First-principles data

HSE06 run on Mo₆NbV (#123), point defect W_Mo (site 2 of 3), 1 in 24 finished: substitutional energy = -0.07 eV
B3PW91 run on Al5B20C2N23 (P1), close pair (remark: doubtful: it includes the strain energy of another functional's geometry) finished: energy change ΔE on forming the pair from isolated defects = -2.353 eV
BEEF-vdW run on HgInPSe (#160), (112̄0) slab, 6.3 Å film (remark: doubtful: it includes the strain energy of another functional's geometry) finished: surface energy per unit area = 0.41 J m⁻²
r2SCAN run on AlAs₅Ga₆Sb₂ (#160), point defect Cd_Al, 1 in 4 (remark: doubtful: the moment doesn't fit the electron count, so bands are partly filled on this k-mesh) finished: calculated energy separation between the highest filled and lowest empty states = 0.000 eV
r2SCAN run on GaHO₃S (#2) finished: electron effective mass m* = 1.01 m_0
rVV10 run on La₂SSeTe₄ (#38), 2D form, 2 layers finished: density of states within about 0.2 eV of the Fermi energy = 0.190 states/eV per atom
PBEsol run on InNi₄Sn₆ (#121), (001) slab, 14.1 Å film finished: surface energy per unit area = 0.62 J m⁻²
PBEsol run on TaNi14Ga (P4/mmm) finished: density of states within about 0.4 eV of the Fermi energy = 1.347 states/eV per atom, spin polarization near the Fermi level = -36.39 %, highest spin moment of any atom = 0.661 μ_B